When tantalum oxide dichloride (TaOCl₂) in #12 is calculated with hybrid DFT (HSE06), the calculated least direct gap is 1.93 eV.